Computed values

Si(110), with one H on each top Si atom, etch step (*Si)(*SiH)2Si(CH3) + HCl(g) → (*Si)(*SiH)SiCl(CH3) + *SiH2 (HCl breaking the Si-Si chain bond), 1.25 nm² cell / HSE06-D3(BJ)//r2SCAN+rVV10 with a ωB97M-V cluster correction (remark: not checked against measurements) / adsorption energy before reaction (negative if bound) -0.15 eV / reaction energy (from the separated reactants to the product) 1.30 eV
hydroxylated (101) face of α-cristobalite (SiO2) bearing 4.9 Q³ silanols per nm², etch step (*NH)SiF3 + HF(g) → *NH2 + SiF4(g) (HF breaking the last Si-N back bond), A_cell = 1.63 nm² / RPBE//r2SCAN+rVV10 (remark: not checked against measurements; the reference surface relaxed to a lower form) / adsorption energy before reaction (negative if bound) -0.23 eV / reaction energy (from the separated reactants to the separated products) -0.71 eV / reaction energy (from the separated reactants to the separated products, at the best site found) -0.76 eV / reaction energy (from the separated reactants to the adsorbed products, before desorption) -0.44 eV / desorption energy of the gaseous product -0.27 eV
H-saturated 3C-SiC(001) (2×1) surface, reaction AlCH3(g) + H* → AlH(CH3)* (insertion in a surface bond) at a surface Si atom, in-plane supercell area 1.52 nm² / HSE06-D3(BJ)//r2SCAN+rVV10 (remark: not checked against measurements) / adsorption energy before reaction (negative if bound) -0.70 eV / reaction energy (from the separated reactants to the product) -1.87 eV
amorphous InGaZnO4 with 6.9 OH per nm², reaction O-SnBr3* + H2O → O-SnBr2(OH)* + HBr (co-reactant's ligand exchange; following O-H* + SnBr4 → O-SnBr3* + HBr; the grafted Sn is bonded to three O of the surface), 1.16 nm² cell / r2SCAN+rVV10 (remark: not checked against measurements; one patch of a glass that a learned potential made) / adsorption energy before reaction (negative if bound) -1.16 eV / reaction energy (from the separated reactants to the separated products, at the best site found) 0.32 eV
clean m-ZrO2(-111), etch step *ZrF + HF(g) → *ZrF-F + H (on 1 O), where F is shared with Zr (HF splitting its H-F bond; once the site has reacted with 1 HF), 1.33 nm² slab cell / ωB97M-V//r2SCAN+rVV10 (remark: not checked against measurements) / adsorption energy before reaction (negative if bound) -1.18 eV / reaction energy (from the separated reactants to the product) -1.51 eV
Ni (111) surface, no adsorbates, etch step SF6(g) → 3 F (each on 1 Ni) + SF3 (near the surface, with no covalent bond to it), where the SF3 is held as a cation (SF6 breaking its S-F bond), 0.83 nm² slab cell / rev-vdW-DF2//r2SCAN+rVV10 (remark: not checked against measurements) / adsorption energy before reaction (negative if bound) -0.18 eV / reaction energy (from the separated reactants to the product) -1.90 eV
Cu (110) surface, no adsorbates, etch step CH3F(g) → CH3 (on 2 Cu) + F (on 2 Cu) (CH3F breaking its C-F bond), 1.08 nm² slab cell / r2SCAN+rVV10 (remark: not checked against measurements) / adsorption energy before reaction (negative if bound) -0.35 eV / reaction energy (from the separated reactants to the product) -1.35 eV / energy of the same dissociation (from the separated reactants to its lowest product found, which may be bonded otherwise than in the equation) -1.59 eV
Ge(111)-H surface, reaction SiCl2(g) + H* → SiHCl2* (insertion in a surface bond) at a surface Ge atom, in-plane supercell area 1.25 nm² / ωB97M-V//r2SCAN+rVV10 with a CCSD(T) cluster correction (remark: not checked against measurements) / adsorption energy before reaction (negative if bound) -0.33 eV / reaction energy (from the separated reactants to the product) -2.02 eV
clean m-WO3(001), etch step CH2F2(g) → CH2F (on 1 O) + F (on 1 W) (CH2F2 breaking its C-F bond), 1.08 nm² slab cell / rev-vdW-DF2//r2SCAN+rVV10 (remark: not checked against measurements) / adsorption energy before reaction (negative if bound) -0.47 eV / reaction energy (from the separated reactants to the product) -0.45 eV
HfF4(100), ligand transfer F* + Al(CH3)3 → CH3* + AlF(CH3)2, which hands CH3 to a top Hf atom (originally bonded to 6 F; already with 1 CH3 in place of as many F), 1.52 nm² cell / HSE06-D3(BJ)//r2SCAN+rVV10 (remark: not checked against measurements) / adsorption energy before reaction (negative if bound) -1.10 eV / reaction energy (from the separated reactants to the adsorbed products, before desorption) -1.25 eV / reaction energy (from the separated reactants to the separated products, in the surface's lowest form found) 0.44 eV
(111) facet of BaF2, ligand transfer F* + BCl3 → Cl* + BFCl2, which hands Cl to a top Ba atom (originally bonded to 7 F), 1.48 nm² slab cell / rev-vdW-DF2//r2SCAN+rVV10 (remark: not checked against measurements) / adsorption energy before reaction (negative if bound) -1.40 eV / reaction energy (from the separated reactants to the separated products) -0.77 eV / reaction energy (from the separated reactants to the adsorbed products, before desorption) -1.05 eV / desorption energy of the gaseous product 0.28 eV
clean GaP(110) surface, etch step *GaBr2 + Br2(g) → *GaBr2-Br + Br (on 1 P), where Br is shared with Ga (Br2 splitting its Br-Br bond; once the site has reacted with 2 Br2), A_cell = 1.25 nm² / rev-vdW-DF2//r2SCAN+rVV10 (remark: not checked against measurements) / adsorption energy before reaction (negative if bound) -0.92 eV / reaction energy (from the separated reactants to the product) -2.65 eV
(0001) facet of LaF3, ligand transfer F* + SOCl2 → Cl* + SOFCl, which hands Cl to a top La atom (originally bonded to 9 F), 1.33 nm² slab cell / HSE06-D3(BJ)//r2SCAN+rVV10 (remark: not checked against measurements) / adsorption energy before reaction (negative if bound) -0.78 eV / reaction energy (from the separated reactants to the separated products) -0.32 eV / reaction energy (from the separated reactants to the adsorbed products, before desorption) -0.85 eV / desorption energy of the gaseous product 0.53 eV
dimerized Si0.5Ge0.5(100)-(2×1) with all dimer atoms singly capped by hydrogen, etch step H2O2(g) → H2O (near the surface, with no covalent bond to it) + O (on the site's neighbour Si and a further Ge), with the surface's Si-Ge parted (the first reaction of H2O2 near the Si-Si back bond of (*Ge)(*GeH)(*Si)SiH), near the site: one Si that starts bonded to Si at 2.36, Si at 2.36, Si at 2.39 and Ge at 2.41 Å, 1.22 nm² cell / rev-vdW-DF2//r2SCAN+rVV10 (remark: not checked against measurements; one random arrangement of the alloy) / adsorption energy before reaction (negative if bound) -0.28 eV / reaction energy (from the separated reactants to the product) -3.94 eV
fluorinated m-HfO2(-111), F areal density 18.3 × 10¹⁴ cm⁻², ligand transfer F* + SnCl2 → Cl* + SnFCl, which hands Cl to a top Hf atom (originally bonded to 5 F and 3 O), 1.31 nm² slab cell / HSE06-D3(BJ)//r2SCAN+rVV10 (remark: not checked against measurements; the starting site has a lower form; the surface is metastable, as it has a lower form) / adsorption energy before reaction (negative if bound) -1.29 eV / reaction energy (from the separated reactants to the separated products, in the surface's lowest form found) 0.62 eV
adsorbate-free AlSb(110), reaction Sb(CH3)3(g) → Sb(CH3)2* + CH3* (dissociative adsorption; Sb(CH3)2 goes to the Sb atom and CH3 to the Al atom) at two bonded surface atoms (bare Al and bare Sb), in-plane supercell area 1.61 nm² / HSE06-D3(BJ)//r2SCAN+rVV10 (remark: not checked against measurements) / adsorption energy before reaction (negative if bound) -1.50 eV / reaction energy (from the separated reactants to the product) -2.03 eV